{"formula": "freestanding (101)-oriented HfO2 thin film 4 cation layers thick, cut from the ferroelectric orthorhombic Pca2_1 phase", "case": "polar along c, each face carrying 3 H2O per 36 Å² cell, with 1 H⁺ fewer on the positive face and 1 more on the negative face", "xc": "r²SCAN+rVV10", "remark": "not checked against measurements; the bare film is only metastable; sensitive to the arrangement of H", "change in ionization potential relative to the bare film (from the bulk VBM, averaged over both surfaces) [eV]": -0.27}
{"formula": "monoclinic zirconia", "sg": "No. 14", "case": "substitutional Y impurity at the Zr site paired with the H interstitial, +1 charge state, S = 1/2, symmetry close to C1", "xc": "r²SCAN on HSE06 geometries", "remark": "a lower, rearranged state exists", "total hydrogen spin population [electrons]": 0.00, "total oxygen spin population [electrons]": 1.04, "total yttrium spin population [electrons]": 0.01, "total zirconium spin population [electrons]": -0.04}
{"formula": "reaction Ir(C2H4)2(Cp)* → Ir(C2H4)(Cp)* + C2H4* on Ir(111) precovered with 5.0 O per nm²", "case": "1.61 nm² surface supercell", "xc": "harmonic transition-state theory on r²SCAN+rVV10//rev-vdW-DF2", "remark": "the same calculation in rev-vdW-DF2 missed its lab check on clean surfaces' barriers; any barrier to entering the layer is left out; may be too fast, as any rise to the separated fragments isn't counted", "log10 of the probability of reaction per impinging gas molecule at 300 °C, provided the layer does not block it": -3.3}
{"formula": "clean tantalum (110) surface", "case": "ordered monolayer of C6H6O (R-OH → RO* + ½ H2, R = phenyl)", "xc": "rev-vdW-DF2", "remark": "this kind of calculation missed its lab check; at one density or more, a ring has leant over, and binds through its carbons", "most stable coverage by energy per molecule (among 3.72, 4.35 and 5.21) [molecules/nm²]": 3.72}
{"formula": "gaseous IrCp", "case": "name: (cyclopentadienyl)iridium", "xc": "G0W0@ωB97X-D3(BJ)//ωB97X-D3(BJ)", "remark": "not checked against measurements", "ionisation energy of occupied level 7, counted from the highest, degenerate levels grouped [eV]": 8.3, "ionisation energy of occupied level 8, counted from the highest, degenerate levels grouped [eV]": 8.5, "ionisation energy of occupied level 9, counted from the highest, degenerate levels grouped [eV]": 9.8, "ionisation energy of occupied level 10, counted from the highest, degenerate levels grouped [eV]": 10.6, "ionisation energy of occupied level 11, counted from the highest, degenerate levels grouped [eV]": 13.3, "ionisation energy of occupied level 12, counted from the highest, degenerate levels grouped [eV]": 13.4}
{"formula": "reaction Mo((CH3)3CN)2(N(CH3)2)2* → Mo((CH3)3CN)2(N(CH3)2)* + N(CH3)2* on Mo/Si-terminated tetragonal MoSi2(110)", "xc": "r²SCAN+rVV10//rev-vdW-DF2", "remark": "the same calculation in rev-vdW-DF2 missed its lab check; only an estimate, as no saddle converged", "ETS − EIS, with the adsorbed reactant as initial state [eV]": 0.51, "transition-state energy referenced to the vapor-phase reactant [eV]": -2.80}
{"formula": "amorphous Ga-Zn mixed oxide with a molar Ga-to-Zn ratio of 1:2", "case": "Ga atom (bonded to 4 O; 3.59 Å from the defect) at an O vacancy with one H 2.6 Å away (charge -1; as H on metal; the missing O was bonded to 4 Zn; the metals nearest to the vacant site are Zn at 1.5 Å, Zn at 1.6 Å, Zn at 1.8 Å, Zn at 2.1 Å and Zn at 3.5 Å)", "xc": "LAK on r²SCAN geometries", "remark": "such values missed their lab check; a learned potential made the glass; metals trap two of the electrons, and in HSE06 such forms are almost never as stable as charge +1", "NQCC C_Q for Ga-71 [MHz]": 10.4}
{"formula": "N vacancy close to the Al0.25Ga0.75N(0001)/Al2O3 interface", "case": "0.9 Å into the Al0.25Ga0.75N from interface 2, the N face, (000-1), of Al0.25Ga0.75N against Al2O3, total charge +2, reaction: H in the N vacancy → the vacancy + H on a nearby anion", "xc": "r²SCAN + harmonic transition-state theory", "remark": "one path at one site in one model; only H's modes are counted; no tunnelling; not checked against measurements", "forward H/D kinetic isotope effect at 125 °C": 1.3, "forward H/D kinetic isotope effect at 400 °C": 1.4}
{"formula": "diamond-cubic germanium", "sg": "No. 227", "case": "substitutional Mg atom, at the measured lattice, charge -1, spin 1/2, about Cs symmetry, nucleus: Ge with 4 Ge at 2.45 Å, 3.88 Å from the atom with the most spin, mean of 2 alike", "xc": "PBEsol on HSE06 geometries", "remark": "not fully relaxed; probably depends on the cell's size; sensitive to the k-mesh", "∫(ρ↑ − ρ↓) dV over the atom's Voronoi cell [electrons]": 0.025}
{"formula": "3C-SiC (F-43m) with Pb on 6.25% of the Si sites (3.0×10²¹ cm⁻³)", "case": "periodic array of neutral dopants, at the undoped r2SCAN lattice, no spin-orbit coupling", "xc": "HSE06 on r²SCAN geometries", "remark": "not checked against measurements", "shift caused by doping in the lowest of the levels split from the top of the valence band [eV]": -0.844, "spectral weight of the lowest sublevel of the split valence band edge [%]": 11, "change in energy with doping of the next-to-lowest level arising from valence band edge splitting [eV]": 0.051, "weight of the second-lowest split VBM level in the spectral function [%]": 81}
{"formula": "gas-phase oxygen atom transfer (OAT) reaction of Mo(CH2CHCHCH2)2 with N2O forming MoO(CH2CHCHCH2)2 and N2", "xc": "r²SCAN-D4//ωB97X-D3(BJ)", "remark": "the same calculation in ωB97M-V missed its lab check on activation energies; a far lower saddle may exist", "enthalpy barrier at 298 K with respect to the free reactants on the triplet potential energy surface [kJ mol⁻¹]": -49.3}
{"formula": "reaction [NbO(H2PO4)(OH)2(H2O)2] + H3PO4 ⇌ [NbO(H2PO4)2(OH)(H2O)2] + H2O in aqueous solution", "case": "ligand, in any protonation state: phosphate", "xc": "LC-ωPBE-D3(BJ)/SMD//B3LYP-D4 with no outer waters", "remark": "not checked against measurements, and ωB97M-V/SMD's mean absolute error on binding constants is 9.3 log units", "common logarithm of the reaction equilibrium constant at 25 °C": 7.3}
{"formula": "the second intermediate in the aqueous oxidation of the In-Sb bond of In(OH)2(H2O)-SbH2 (a cluster model of InSb) by Br2", "case": "3 further explicit waters, etchant at 1 mol/L, multistep oxidation; at this point: with the bond whole and no new group other than water on the metal after the oxidant has split", "xc": "ωB97M-V/SMD//B3LYP-D4", "Wiberg bond order between the central In and the leaving Sb": 0.36, "intrinsic atomic orbital (IAO) charge on the In center [e]": 1.49, "leaving Sb atom charge (IAO) [e]": 0.78}
{"formula": "O-covered W(110) (0.50 ML, threefold sites, 2×1)", "case": "surface W atom (bonded to 2 O and 10 W, and to Cl of the adsorbate; 1.1 Å below the adsorbate-free surface's top heavy atom) beside reacted SiMe3Cl (split into C3H9Si (on O) and Cl (on W)), coverage 0.88 × 10¹⁴ cm⁻²", "xc": "r²SCAN on r²SCAN+rVV10 geometries", "remark": "other products may be lower", "Bader atomic charge q(W) in the electronic ground state [e]": 0.74, "Bader atomic charge q(W) in the core-hole final state, hole charge counted [e]": 0.20}
{"formula": "amorphous SiO2 with 4.1 F per nm²", "case": "etch step (*O)2SiF2 + CF3(g) → (*O)SiF2• + *OCF3 (CF3• breaking the Si-O back bond, from the O side; once the site has reacted with 1 HF), at a site where one Si atom starts bonded to F at 1.56, F at 1.57, O at 1.60, O at 1.60 Å, 1.45 nm² cell", "xc": "ωB97M-V//r²SCAN+rVV10 with a CCSD(T) cluster correction", "remark": "this method missed its lab check on barriers; a structure isn't fully relaxed; one patch of a glass that a learned potential made; one site of one small amorphous model; semilocal DFT tends to lower or remove radicals' barriers; the surface is metastable, as it has a lower form", "transition-state energy relative to the separated reactants [eV]": 3.67}
{"formula": "slab model of the monoclinic ZrO2 (-111) surface (P21/c, free-standing, 6 cation layers)", "case": "bare, defects per 44 Å²: 2 La on Zr and 1 V_O, dopant position: cation layer 2 (surface = 1)", "xc": "r²SCAN+rVV10", "remark": "not checked against measurements; includes a move of the O vacancy to the surface", "mean doping-induced bond-vector change in cation layer 1 from the dopant-side face [Å]": 0.80, "mean doping-induced bond-vector change in cation layer 2 from the dopant-side face [Å]": 0.64, "mean doping-induced bond-vector change in cation layer 3 from the dopant-side face [Å]": 0.18, "mean doping-induced bond-vector change in cation layer 4 from the dopant-side face [Å]": 0.07, "mean doping-induced bond-vector change in cation layer 5 from the dopant-side face [Å]": 0.04, "mean doping-induced bond-vector change in cation layer 6 from the dopant-side face [Å]": 0.03}
{"formula": "a-InGaZnO (In:Ga:Zn = 3:1:1)", "case": "O atom (bonded to 2 In and 1 Ga; 3.98 Å from the defect) at an O vacancy with one H 2.8 Å away (charge -1; as H on metal; the missing O was bonded to 3 In and 1 Ga; the metals nearest to the vacant site are Ga at 1.4 Å, In at 2.0 Å, In at 2.5 Å, In at 3.6 Å and Ga at 3.9 Å)", "xc": "DFT (r2SCAN)", "remark": "such values missed their lab check; a learned potential made the glass; metals trap two of the electrons, and in HSE06 such forms are almost never as stable as charge +1", "NQCC C_Q for ¹⁷O [MHz]": -2.97, "asymmetry parameter of the nuclear quadrupole interaction": 0.67}
{"formula": "amorphous Ga-Zn mixed oxide with a molar Ga-to-Zn ratio of 5:1", "case": "O atom (bonded to 2 Ga and 2 Zn; 3.38 Å from the defect) at interstitial H (charge +1; as a hydroxyl; nearest metals Ga at 2.4 Å, Ga at 2.4 Å, Ga at 2.6 Å, Zn at 2.7 Å and Zn at 3.1 Å)", "xc": "HSE06 on r²SCAN geometries", "remark": "such values missed their lab check; a learned potential made the glass", "NQCC C_Q for ¹⁷O [MHz]": 2.93}
{"formula": "fluorinated rutile SnO2(110) surface with F coverage of 9.3 nm⁻²", "case": "reaction Sn* + F* + CH3SH(g) → Sn(SCH3)* + HF(g) at a top Sn atom (originally bonded to 5 O and 1 F), surface unit cell of 1.29 nm²", "xc": "RPBE//r²SCAN+rVV10", "remark": "not checked against measurements; a structure isn't fully relaxed; its electronic state is in doubt; sensitive to the slab's thickness", "energy change on ligand uptake [eV]": 0.13}
{"formula": "reaction Ru(Me-amd)2(CO)2* → Ru(Me-amd)(CO)2* + Me-amd* on Ru(0001) precovered with 12.6 Si per nm²", "case": "1.59 nm² cell, Me-amd: N,N'-dimethylacetamidinate", "xc": "harmonic transition-state theory on optB88-vdW//rev-vdW-DF2", "remark": "the same calculation in rev-vdW-DF2 missed its lab check on clean surfaces' barriers; the layer has a lower arrangement that the search missed; the surface itself rearranges; the search may have missed a lower arrangement of the layer; the path may rise further; only an estimate, as no saddle converged; may be too fast, as any rise to the separated fragments isn't counted", "log₁₀ of the surface reaction probability per collision from the gas phase at 300 °C": 0.0}
{"formula": "a-InGaZnO (In:Ga:Zn = 2:3:1)", "case": "O atom (bonded to 2 In and 1 Ga; 3.18 Å from the defect) at interstitial H (charge +1; as a hydroxyl; nearest metals Ga at 2.5 Å, In at 2.6 Å, In at 2.6 Å, In at 2.8 Å and Zn at 3.2 Å)", "xc": "HSE06 on r²SCAN geometries", "remark": "such values missed their lab check; a learned potential made the glass; includes a lasting rearrangement of the glass", "NQCC C_Q for ¹⁷O [MHz]": 5.61}
{"formula": "Pd substituting for Cu at the Σ5 (310)[001] symmetric tilt grain boundary in θ-CuAl2", "case": "one solute atom per 0.91 nm²", "xc": "DFT (PBEsol)", "remark": "not checked against measurements", "Rice-Wang change in work of separation per solute atom, solute left in its as-cleaved position (negative if embrittling) [eV]": 0.18}
{"formula": "HZO", "sg": "No. 7", "case": "substitutional La impurity at the Zr site paired with a substitutional N impurity at the O site, polar orthorhombic phase, Hf and Zr in alternate (001) planes, charge +1, spin 1/2, on the O site with 2 Hf and 2 Zr at a mean 2.19 Å, about C1 symmetry, nucleus: O with 2 Hf at 2.15 to 2.36 Å and 2 Zr at 2.20 to 2.36 Å, 2.54 Å from the atom with the most spin", "xc": "hybrid DFT (HSE06)", "smallest-magnitude principal value of the ¹⁷O hyperfine tensor [MHz]": -9.61, "¹⁷O HFC principal value Aii (second largest in magnitude) [MHz]": -9.66, "largest-magnitude principal value of the ¹⁷O hyperfine tensor [MHz]": -31.2, "core contribution to the ¹⁷O Fermi contact term [MHz]": 5.72}
{"formula": "copper", "sg": "No. 225", "case": "ordered alloy with germanium at a site fraction x = 1/16 on the copper sublattice, neutral Im-3m Cu15Ge cell, [110] uniaxial tensile loading, all other stresses relaxed to zero", "xc": "DFT (r2SCAN)", "transverse strain ε⊥ orthogonal to [001] and the load under an applied tensile strain of 1% [%]": 0.1, "transverse strain ε⊥ orthogonal to [001] and the load under an applied tensile strain of 2.5% [%]": 0.4, "transverse strain ε⊥ orthogonal to [001] and the load under an applied tensile strain of 5% [%]": 0.9, "transverse strain ε⊥ orthogonal to [001] and the load under an applied tensile strain of 6.2% [%]": 1.2, "transverse strain ε⊥ orthogonal to [001] and the load under an applied tensile strain of 7.5% [%]": 1.7, "transverse strain ε⊥ orthogonal to [001] and the load under an applied tensile strain of 8.1% [%]": 1.9}